| Formula | Space group | Method | D(E) averaged from about 0.2 eV below to about 0.2 eV above EF [states/eV per atom] |
|---|---|---|---|
| Ba3Zn2Ge4 | C2/m | DFT-r2SCAN | 0.234 |
| Ti2Ta5 | I4/mmm | DFT-r2SCAN | 1.583 |